* gallium(III) antimonide (F-43m), Fe on Ga's site at the Ga core of the 30° Shockley partial, Burgers vector 1/6⟨112⟩, line along ⟨110⟩, glide plane (111), core structure: glide set, with its core atoms paired along the line, one defect per 17.3 Å of line: r²SCAN nearest-neighbor distance of Fe in bulk, q = -1 2.61 Å, Löwdin atomic charge on Fe in the bulk (q = -1) 0.85 e, local magnetic moment of Fe in the bulk host, charge state -1 (Hirshfeld partitioning) 3.32 μ_B